{"formula": "OH-terminated α-cristobalite SiO2(101) with 4.9 single Si-OH groups per nm²", "case": "band of the O-H stretch of hydrogen-bonded OH bonded to Si (the 3rd highest in wavenumber of 3 such; one mode per cell) at the reacting site after the step O-SiMe3* + Sn(NMe2)4 → O-Sn(NMe2)3* + SiMe3(NMe2) (earlier: SiMe3(NMe2) binds at O-H and loses NMe2 as HNMe2), slab model with a cell area of 1.6 nm²", "xc": "r2SCAN+rVV10", "remark": "not checked against measurements; the product may have lower forms", "surface-normal component of the infrared intensity per cell [km/mol]": 690}
{"formula": "β-phase Si3N4 (0001) surface with areal densities of 6.0 NH2/nm² and 6.0 NH/nm²", "case": "band of the rock of CH2 bonded to C and N (mixed with the rock of CH3 bonded to C; the lower in wavenumber of 2 such; one mode per cell) at the reacting site before the step N-Hf(NH2)(NEtMe)2* + NH3 → N-Hf(NH2)2(NEtMe)* + HNEtMe (earlier: Hf(NEtMe)4 binds at N-H and loses NEtMe as HNEtMe, then NH3 replaces the grafted group's NEtMe with NH2, releasing HNEtMe), slab model with a cell area of 1.5 nm²", "xc": "DFT (PBEsol)", "remark": "not checked against measurements", "surface-normal component of the infrared intensity per cell [km/mol]": 0.0}
{"formula": "Ru(0001), with a quarter layer of O in hcp hollows (2×2)", "case": "band of the rock of CH3 bonded to C (mixed with the twist of CH2 bonded to C and two Ru; the 4th highest in wavenumber of 4 such; one mode per cell) at the reacting site after the step ZnEt2 → ZnEt* + Et*, slab model with a cell area of 1.0 nm²", "xc": "r2SCAN+rVV10", "remark": "not checked against measurements; the product may have lower forms", "surface-normal component of the infrared intensity per cell [km/mol]": 0.0}
{"formula": "amorphous InGaZnO4 with 6.9 OH per nm²", "case": "band of the Hf-Cl stretch of Cl bonded to Hf (mixed with the motion of the slab's own bonds; one mode per cell) at the reacting site before the step O-HfCl3* + H2O → O-HfCl2(OH)* + HCl (earlier: HfCl4 binds at O-H and loses Cl as HCl), 1.2 nm² cell", "xc": "DFT (PBEsol)", "remark": "not checked against measurements; one small patch, and a learned potential made the glass; other bonds also changed, which the equation doesn't show; less sure, as it couples to atoms that were held; rough, from few k-points", "infrared band strength per cell, summed over the two in-plane axes [km/mol]": 110}
{"formula": "AlN(10-10), with one OH on each top Al and one H on each top N", "case": "band of the O-H stretch of weakly hydrogen-bonded OH bonded to Al (3 modes per cell) at the reacting site before the step O-H* + Hf(NMe2)4 → O-Hf(NMe2)3* + HNMe2, 0.9 nm² cell", "xc": "rev-vdW-DF2", "remark": "not checked against measurements", "surface-normal component of the infrared intensity per cell [km/mol]": 38}
{"formula": "a-HfO2 terminated by OH at an areal density of 6.7 nm⁻²", "case": "band of the O-H stretch of hydrogen-bonded OH bonded to two Hf (one mode per cell) at the reacting site before the step O-HfCl3* + H2O → O-HfCl2(OH)* + HCl (earlier: HfCl4 binds at O-H and loses Cl as HCl), slab model with a cell area of 1.2 nm²", "xc": "rev-vdW-DF2", "remark": "not checked against measurements; one small patch, and a learned potential made the glass", "surface-normal component of the infrared intensity per cell [km/mol]": 260}
{"formula": "otherwise hydrogen-saturated 2×1 silicon (001) surface", "case": "band of the umbrella of GeH3 bonded to Ge (mixed with the umbrella of GeH3 bonded to Si; one mode per cell) at the reacting site after the step Ge2H6(g) → GeH3* + GeH3* (at the two atoms of one dimer (bare Si and bare Ge)), slab model with a cell area of 2.4 nm²", "xc": "r2SCAN+rVV10", "remark": "not checked against measurements; the product may have lower forms", "surface-normal component of the infrared intensity per cell [km/mol]": 7.2}